Calculated properties

Compound  Space group  Theory  Formation energy [eV/atom]
Ge2S3Te  Pm  r²SCAN+D3(BJ)  -0.2
AuGeMgSiSr  C222_1  HSE06 hybrid DFT  -0.5